Calculated properties

| Compound | Functional | Remark | Result |
|---|---|---|---|
| CH2C(CH)O* → CH2C(C)O* + H* on Ru(10-11) | harmonic transition-state theory on optB88-vdW//rev-vdW-DF2 | the same calculation in rev-vdW-DF2 missed its lab check on barriers | base-10 logarithm of the forward reaction rate constant in s⁻¹ at 200 °C 9.0; base-10 logarithm of the forward reaction rate constant in s⁻¹ at 300 °C 9.8; base-10 logarithm of the forward reaction rate constant in s⁻¹ at 400 °C 10.4; common logarithm of the rate constant of the back reaction in s⁻¹ per site, at 300 °C and unit coverages 5.8 |
| the reaction CH3C(O)CHC(CH2)O* + O* → CH2C(O)CHC(CH2)O* + OH* on Ni(111) | harmonic transition-state theory on optB88-vdW//rev-vdW-DF2 | the same calculation in rev-vdW-DF2 missed its lab check on barriers; the barrier may be too low, as DFT didn't follow the whole path | log10 of the forward rate constant in site⁻¹ s⁻¹ at 200 °C and unit coverages 3.5; log10 of the forward rate constant in site⁻¹ s⁻¹ at 300 °C and unit coverages 5.1; log10 of the forward rate constant in site⁻¹ s⁻¹ at 400 °C and unit coverages 6.3; common logarithm of the rate constant of the back reaction in s⁻¹ per site, at 300 °C and unit coverages 7.5 |